{"compound": "amorphous Ga2O3", "system": "O atom (bonded to 3 Ga; 2.40 Å from the defect) at interstitial H (charge -1; as a hydroxyl; nearest metals Ga at 2.4 Å, Ga at 2.4 Å, Ga at 2.5 Å, Ga at 2.8 Å and Ga at 3.2 Å)", "method": "r2SCAN", "remark": "not checked against measurements; a learned potential made the glass; metals trap two of the electrons, and in HSE06 such forms are almost never as stable as charge +1; includes a lasting rearrangement of the glass; without the cell's charged background, about 0.2 eV higher per unit of positive charge; with the core hole its sign may differ", "initial-state O 1s core-level binding energy shift relative to the O average in the defect-free film [eV]": -0.08, "initial-state ΔBE(O 1s) vs. the same atom without the defect [eV]": -0.28}
{"compound": "a-InGaZnO4 model prepared by cooling at 3 K/ps", "system": "O atom (bonded to 1 In, 1 Ga and 2 Zn; 2.98 Å from the defect) at an O vacancy (charge 0; the missing O was bonded to 1 In and 2 Ga; nearest metals Ga at 1.5 Å, Ga at 1.7 Å, In at 2.4 Å, In at 3.2 Å and Ga at 3.6 Å)", "method": "r2SCAN", "remark": "not checked against measurements; a learned potential made the glass; with the core hole its sign may differ", "initial-state O 1s core-level binding energy shift relative to the O average in the defect-free film [eV]": 0.14, "initial-state ΔBE(O 1s) vs. the same atom without the defect [eV]": 0.00}
{"compound": "unpassivated a-HfO2 slab without adsorbates", "system": "reaction MoO2Cl2 → MoO2Cl* + Cl* at a full inhibitor layer of butanethiol (bound by BuSH → C4H9S* + H*; 0.8 per nm²), cell footprint 1.19 nm², gas pressure set to 10 Pa", "method": "transition-state theory on optB88-vdW//r2SCAN+rVV10", "remark": "not checked against measurements; an unconfirmed saddle; one patch of a glass that a learned potential made; with estimated vibrations", "Arrhenius activation energy for reaction from the adsorbed state (400 °C) [eV]": 1.07, "common logarithm of the forward reaction rate coefficient (per second, from the adsorbed state) at 400 °C": 5.2, "log10 of the reverse rate constant in s⁻¹ at 400 °C": 4.0, "log10(forward TOF / s⁻¹) at 400 °C, without the back reaction": 4.1}
{"compound": "Rh self-adatom on Rh(110)", "method": "transition-state theory on RPBE with PBEsol's prefactor", "remark": "the same calculation in r2SCAN+rVV10 missed its lab check on barriers; functionals disagree on its spin", "adatom hop rate per path along the easy diffusion direction at 25 °C [s⁻¹]": 7200, "adatom hop rate per path along the easy diffusion direction at 100 °C [s⁻¹]": 330000, "adatom hop rate per path along the easy diffusion direction at 250 °C [s⁻¹]": 2.6e+07, "adatom hop rate per path along the easy diffusion direction at 400 °C [s⁻¹]": 3e+08}